Computed values

Within DFT-r2SCAN, Ca2LaRh (Pnma) (spin-orbit: if heavy) is found to have a logarithmic moment ω_log of the Eliashberg spectral function at the r2SCAN level, after any spin-orbit correction of 7.2 meV and a twice the first moment of the Eliashberg function α²F(ω) of 27.1 meV².
monoclinic InMg8 (C2/m) (spin-orbit: if heavy) was studied in DFT-r2SCAN, where its logarithmic moment ω_log of the Eliashberg spectral function at the r2SCAN level, after any spin-orbit correction equals 16.1 meV and its electron–phonon coupling constant times mean square phonon energy (r2SCAN, including any spin–orbit correction) equals 129 meV².
monoclinic OTi5 (C2/m) (spin-orbit: if heavy) was studied in DFT-r2SCAN, where its logarithmic moment ω_log of the Eliashberg spectral function at the r2SCAN level, after any spin-orbit correction equals 22.7 meV, its defect-free London length λL equals 95 nm, its clean-limit coherence length (r2SCAN, with any SOC correction) equals 485 nm and its electron–phonon coupling constant times mean square phonon energy (r2SCAN, including any spin–orbit correction) equals 285 meV².
hcp Cd (P63/mmc) (spin-orbit: if heavy) was studied in DFT-r2SCAN, where its logarithmic moment ω_log of the Eliashberg spectral function at the r2SCAN level, after any spin-orbit correction equals 3.6 meV, its London magnetic penetration depth of the defect-free crystal (r2SCAN plus any SOC correction) equals 35 nm, its clean-limit coherence length (r2SCAN, with any SOC correction) equals 423 nm, its superconducting gap variation across the Fermi surface (r2SCAN, SOC-corrected where applicable) equals 70 % and its electron–phonon coupling constant times mean square phonon energy (r2SCAN, including any spin–orbit correction) equals 31 meV².